Computed values

Sr₂PtLi (space group R3m) was studied in rMS-RPBEl, where its density of states within about 0.2 eV of the Fermi level equals 0.643 states/eV per atom.

AlOBr (space group Pmmn) was studied in rVV10, where its bulk modulus equals 52 GPa.

Within r2SCAN, ZrNbCr₂Ge₂ (space group P4mm) is found to have a computed band gap of 0.00 eV.

Ca₃OTe₂ (space group P-3m1) was studied in r2SCAN, where its volume equals 25.3 Å³/atom.

Within TPSS, VRh₂Ga (space group I4/mmm) is found to have a net magnetic moment of 0.11 μB/atom.

Within PBEsol, YZrFeGe₂ (space group C2/m) is found to have a formation energy of -0.72 eV/atom.

SnSi7C8 (space group R3m) (+2% biaxial strain in the (0001) plane, other dimensions held) was studied in GFN1-xTB (tight binding), where its hole mass (harmonic mean over directions) equals 1.105 m_e.

LaPtSbO₆ (space group P312) (-2.4% (10-10) biaxial strain) was studied in SCAN, where its computed smallest direct gap equals 3.022 eV.